According to transition-state theory on RPBE-D3(0) on r²SCAN+rVV10 geometries, one CH4 molecule on a freestanding h-BN monolayer with one hydrogen-passivated nanopore (a six-atom hexagon removed, 6 rim atoms, one H per rim atom) (remark: not checked against measurements; rough, by a factor of ten or more; no tunnelling) has a log10(rate/s⁻¹) for single-pore barrier crossing from the gas (p = 1 bar, T = 25 °C) of -25.2 and a log10(rate/s⁻¹) for single-pore barrier crossing from the gas (p = 1 bar, T = 400 °C) of -8.3.

At the transition-state theory on rev-vdW-DF2 on r²SCAN+rVV10 geometries level, one CH4 molecule on free-standing graphene with a single-ring six-atom vacancy cluster edged by 6 C-H groups (one H per rim carbon) (remark: not checked against measurements; rough, by a factor of ten or more; no tunnelling) shows a log10(rate/s⁻¹) for single-pore barrier crossing from the gas (p = 1 bar, T = 25 °C) of -43.4 and a log10(rate/s⁻¹) for single-pore barrier crossing from the gas (p = 1 bar, T = 400 °C) of -16.6.

At the transition-state theory on RPBE-D3(0) on r²SCAN+rVV10 geometries level, a single He atom on freestanding graphene with one N-substituted nanopore (six-carbon ring removed, all 6 rim C atoms replaced) (remark: not checked against measurements; rough, by a factor of ten or more; no tunnelling) shows a log10(rate/s⁻¹) for single-pore barrier crossing from the gas (p = 1 bar, T = 25 °C) of 5.9 and a log10(rate/s⁻¹) for single-pore barrier crossing from the gas (p = 1 bar, T = 400 °C) of 6.9.

At the transition-state theory on rev-vdW-DF2 on r²SCAN+rVV10 geometries level, one He atom on defective freestanding ML h-BN (single V_N) (the relaxed defect's two sides differ, and one is called the upper) (remark: not checked against measurements; rough, by a factor of ten or more; no tunnelling) shows a log10(rate/s⁻¹) for single-pore barrier crossing from the gas (p = 1 bar, T = 25 °C) of -55.5 and a log10(rate/s⁻¹) for single-pore barrier crossing from the gas (p = 1 bar, T = 400 °C) of -20.9.

At the transition-state theory on RPBE-D3(0) on r²SCAN+rVV10 geometries level, one Xe atom on free-standing monolayer h-BN with a ten-atom hole (two fused rings) whose 8 rim atoms each carry one H (the relaxed defect's two sides differ, and one is called the upper) (remark: not checked against measurements; rough, by a factor of ten or more; no tunnelling) shows a log10(rate/s⁻¹) for single-pore barrier crossing from the gas (p = 1 bar, T = 25 °C) of 1.4 and a log10(rate/s⁻¹) for single-pore barrier crossing from the gas (p = 1 bar, T = 400 °C) of 4.1.

At the transition-state theory on HSE06-D3(BJ) on r²SCAN+rVV10 geometries level, one Se atom on free-standing pristine monolayer h-BN (remark: not checked against measurements; bonds of the sheet break open; the atom probably desorbs more easily than it passes; rough, by a factor of ten or more; no tunnelling) shows a decimal logarithm of the 25 °C crossing rate in s⁻¹ over the through-sheet barrier from the as-landed state of -125.5 and a decimal logarithm of the 400 °C crossing rate in s⁻¹ over the through-sheet barrier from the as-landed state of -49.1.

At the transition-state theory on rev-vdW-DF2 on r²SCAN+rVV10 geometries level, a pristine freestanding hexagonal SiO2 bilayer with one CO molecule on it (remark: not checked against measurements; rough, by a factor of ten or more; no tunnelling) shows a log10(rate/s⁻¹) for single-pore barrier crossing from the gas (p = 1 bar, T = 25 °C) of -9.2 and a log10(rate/s⁻¹) for single-pore barrier crossing from the gas (p = 1 bar, T = 400 °C) of -1.3.